Computed values

Crystal & Symmetry & System & Theory & Remark & Result \\
\hline
tin germanide (SnGe$_{5}$) & P2$_{1}$/m & +1.5% (001) biaxial strain, out-of-plane dimension fixed & v2-sregTM & - & density of states within about 0.4 eV of the Fermi energy 0.062 states/eV per atom \\
ZrNbGaC & P3m1 & - & TM & - & density of states within about 0.4 eV of the Fermi energy 0.356 states/eV per atom \\
manganese iron cobalt germanide (MnFe$_{5}$CoGe) & P2/m & under biaxial strain of +3% in the (100) plane & DFT (r2SCAN) & doubtful: the average over energy may be far from the value at the Fermi level itself, and can even change the other way & density of states within about 0.4 eV of the Fermi energy 0.647 states/eV per atom \\
cobalt gallium sulfide (Co$_{2}$Ga$_{2}$S$_{5}$) & P6$_{3}$/mmc & - & r2SCAN+rVV10 & - & density of states within about 0.4 eV of the Fermi energy 0.243 states/eV per atom; spin polarization near the Fermi level 69.31 %; maximum local spin moment 1.100 μ_B \\
titanium aluminum platinum phosphide (TiAlPt$_{10}$P$_{2}$) & I4/mmm & - & hybrid DFT (HSE06) & - & density of states within about 0.4 eV of the Fermi energy 0.297 states/eV per atom \\
MnCdOS & Pmmn & ↑↓↑↓ spin order & WC & - & density of states within about 0.4 eV of the Fermi energy 0.281 states/eV per atom; maximum local spin moment 3.744 μ_B \\
Sc2GeTe & P-3m1 & - & DFT (PBEsol) & - & density of states within about 0.4 eV of the Fermi energy 0.645 states/eV per atom; E − E(P63/mmc ordering) 139.8 meV per atom \\
strontium copper manganese fluoride (SrCuMn$_{2}$F$_{8}$) & Cmmm & keeping the SrCuFe$_{2}$F$_{8}$ lattice & DFT (PBEsol) & - & density of states within about 0.4 eV of the Fermi energy 0.240 states/eV per atom; spin polarization near the Fermi level 99.48 %; maximum local spin moment 4.308 μ_B \\
CdGeTeO6 & P-31m & -0.5% biaxial strain in the (0001) plane & HSE06+D3(BJ) & - & density of states within about 0.4 eV of the Fermi energy 0.474 states/eV per atom \\
titanium cobalt silicide (TiCoSi) & Pnma & 8 GPa & DFT (r2SCAN) & - & density of states within about 0.4 eV of the Fermi energy 0.694 states/eV per atom \\
InCuSbS$_{4}$ & Imma & - & DFT (r2SCAN) & - & density of states within about 0.4 eV of the Fermi energy 0.283 states/eV per atom; VRH shear modulus G 30.30 GPa; Young's modulus E in the Hill approximation 80.19 GPa; ν$_{H}$ 0.323; polycrystalline P-wave velocity 4.929 km/s; transverse elastic wave velocity in the polycrystal 2.519 km/s \\
iron cobalt nickel germanide (Fe$_{2}$CoNiGe$_{8}$) & Immm & under biaxial strain of -1.6% in the (010) plane & DFT (r2SCAN) & - & density of states within about 0.4 eV of the Fermi energy 0.266 states/eV per atom; spin polarization near the Fermi level 38.83 %; maximum local spin moment 0.946 μ_B \\
Pd4Ni & R-3m & spins alternating (11-20) planes & DFT (r2SCAN) & - & density of states within about 0.4 eV of the Fermi energy 1.180 states/eV per atom; maximum local spin moment 1.108 μ_B; E − E(FM start) 111.4 meV per Ni atom \\
Sc4Mn4PbSi3 & I4mm & spins alternating (101) planes & rMS-RPBEl & - & density of states within about 0.4 eV of the Fermi energy 0.713 states/eV per atom; maximum local spin moment 1.785 μ_B \\
W$_{3}$TaS$_{5}$Te$_{3}$ & P3m1 & -2.25% (0001) biaxial strain, out-of-plane dimension fixed & DFT (r2SCAN) & - & density of states within about 0.4 eV of the Fermi energy 0.223 states/eV per atom \\
vanadium ruthenium gallium silicide (V$_{4}$Ru$_{8}$Ga$_{3}$Si) & Pmmm & - & SCAN+rVV10 & - & density of states within about 0.4 eV of the Fermi energy 0.470 states/eV per atom \\
In3Al3N5Sb & P3m1 & - & DFT (PBEsol) & - & density of states within about 0.4 eV of the Fermi energy 0.112 states/eV per atom \\
intermetallic Nb$_{6}$V$_{5}$Ni & Immm & - & vdW-DF-cx & - & density of states within about 0.4 eV of the Fermi energy 1.274 states/eV per atom \\
gold copper tin telluride (AuCuSnTe$_{3}$) & P2$_{1}$/m & keeping the AgCuSnTe$_{3}$ lattice & SOGGA & - & density of states within about 0.4 eV of the Fermi energy 0.450 states/eV per atom \\
In2SnGeGa2Se6 & Amm2 & +1.5% biaxial strain in the (001) plane & HSE12s & - & density of states within about 0.4 eV of the Fermi energy 0.341 states/eV per atom \\
NbGeC$_{2}$ & P3m1 & - & DFT (PBEsol) & - & density of states within about 0.4 eV of the Fermi energy 0.332 states/eV per atom \\
intermetallic Ni$_{2}$Cu$_{4}$Al$_{9}$ & P-3m1 & - & DFT (PBEsol) & - & density of states within about 0.4 eV of the Fermi energy 0.239 states/eV per atom \\
intermetallic Ru$_{3}$CuPtNi$_{7}$ & Pmmm & keeping the Fe$_{3}$CuPtNi$_{7}$ lattice & AM05 & - & density of states within about 0.4 eV of the Fermi energy 1.600 states/eV per atom \\
intermetallic IrPb & Cmcm & - & WC & - & density of states within about 0.4 eV of the Fermi energy 0.604 states/eV per atom \\